Computed values

Compound  Space group  Functional  Bare plasma frequency ω$_{pl}$ [eV]  rms electron group velocity at E$_{F}$ [×10⁵ m/s]  ρλ [×10⁻¹⁶ Ω m²]  min. plasma freq. [eV]  Highest plasma frequency ω$_{p}$ in any direction [eV]  Resistivity × MFP along the best axis [×10⁻¹⁶ Ω m²]
CrBaN$_{3}$  No. 11  r2SCAN  1.23  2.80  97.4  0.81  1.61  60.0
In$_{4}$CuPt$_{2}$  No. 166  r2SCAN  6.57  9.32  11.0  5.87  6.90  10.3
Ga$_{4}$PtRh  No. 141  r2SCAN  6.78  8.59  9.71  6.77  6.81  9.57
Tl$_{2}$Mg$_{5}$  No. 72  r2SCAN  5.11  8.28  16.6  4.84  5.41  15.4
AlFe$_{8}$TaZr$_{2}$  No. 160  r2SCAN  2.98  2.97  17.8  2.82  3.06  16.7
IrTiSi  No. 189  r2SCAN  2.34  2.17  21.3  1.93  2.99  14.1
Rh$_{2}$Ni$_{5}$Cr$_{2}$  No. 2  r2SCAN  2.51  1.51  13.3  2.25  2.68  11.9
La2Pd4CuGe3  P-4m2  r2SCAN  4.21  4.97  14.9  3.46  4.53  13.0
CuPd2Te4  C2/m  r2SCAN  5.06  6.28  13.0  4.78  5.42  11.5
AlAu$_{6}$Ba  No. 123  r2SCAN  5.27  7.91  15.0  5.22  5.35  14.2
ZnY$_{3}$  No. 63  r2SCAN  1.94  2.26  34.0  1.18  2.78  17.9
NiNb$_{2}$Ge  No. 11  r2SCAN  3.23  2.79  14.7  2.69  4.06  9.62
Mg2Ir12Si7  P-6  r2SCAN  1.42  2.28  60.0  0.83  2.16  26.7
MoTiSi$_{4}$  No. 12  r2SCAN  4.78  6.39  14.3  3.78  5.63  10.8
Tl3MnCr2S6  C2/m  r2SCAN  1.61  2.75  57.4  1.39  1.94  43.8
Ni$_{8}$Sc$_{3}$Sb  No. 160  r2SCAN  1.92  1.59  22.7  1.92  1.93  22.4
Pt$_{8}$PdY$_{3}$  No. 160  r2SCAN  3.60  3.53  14.9  3.56  3.69  14.7
InPtLa$_{3}$  No. 12  r2SCAN  2.28  2.74  28.1  1.93  2.51  23.8
Ga$_{4}$Zn$_{3}$PdBa$_{2}$  No. 115  r2SCAN  4.44  6.28  16.7  3.05  4.99  13.2
AlMnAg$_{2}$Te$_{4}$  No. 82  r²SCAN+rVV10  2.09  3.56  45.5  2.09  2.10  43.9
Ni$_{10}$LaSr  No. 47  r2SCAN  3.74  3.27  13.6  3.46  4.10  11.1
Ni3Sn4  R-3m  r2SCAN  6.21  8.83  11.4  4.49  6.91  9.32
Ta$_{4}$GeB$_{2}$As  No. 187  r2SCAN  3.79  4.40  17.3  2.93  5.10  10.4
Ag3AuF8  C222  r2SCAN  1.12  1.40  76.0  0.43  1.77  38.7